{"formula": "Fe(SCN)2", "sg": "C2/m", "xc": "r2SCAN+rVV10", "mean Bader basin volume V_Bader of Fe [Å3]": 10.4, "mean Bader basin volume V_Bader of C [Å3]": 9.8, "mean Bader basin volume V_Bader of N [Å3]": 17.7, "mean Bader basin volume V_Bader of S [Å3]": 24.7}
{"formula": "Sr2Au6AlSi", "sg": "R-3m", "xc": "r2SCAN meta-GGA", "mean Bader basin volume V_Bader of Sr [Å3]": 20.5, "mean Bader basin volume V_Bader of Au [Å3]": 28.1, "mean Bader basin volume V_Bader of Al [Å3]": 6.6, "mean Bader basin volume V_Bader of Si [Å3]": 10.8}
{"formula": "La2GeTaN5", "sg": "Cmc2_1", "xc": "r2SCAN meta-GGA", "mean Bader basin volume V_Bader of La [Å3]": 17.9, "mean Bader basin volume V_Bader of Ge [Å3]": 9.0, "mean Bader basin volume V_Bader of Ta [Å3]": 10.4, "mean Bader basin volume V_Bader of N [Å3]": 13.9}
{"formula": "LaIr2B2N", "sg": "I4/mmm", "xc": "r2SCAN meta-GGA", "mean Bader basin volume V_Bader of La [Å3]": 18.2, "mean Bader basin volume V_Bader of Ir [Å3]": 17.8, "mean Bader basin volume V_Bader of B [Å3]": 5.0, "mean Bader basin volume V_Bader of N [Å3]": 12.9}